DFT results

According to r²SCAN+rVV10 shifted to the HSE06 gap, C9H8Br2O (space group P2_1/c) has a threshold energy for direct absorption of 1 per micrometer of 5.00 eV, a computed absorption onset energy minus bandgap of 0.23 eV, a threshold energy for direct absorption of 10 per micrometer of 5.00 eV, a coefficient of direct absorption for 589 nm light of 0.00 per μm and an ideal PCE at 0.5 μm absorber thickness (direct transitions only) of 0.0 %.
At the r²SCAN shifted to the HSE06 gap level, YCuOS (space group P2_1) shows a threshold energy for direct absorption of 1 per micrometer of 3.41 eV, a computed absorption onset energy minus bandgap of 0.42 eV, a threshold energy for direct absorption of 10 per micrometer of 3.87 eV, a coefficient of direct absorption for 589 nm light of 0.00 per μm and an ideal PCE at 0.5 μm absorber thickness (direct transitions only) of 1.5 %.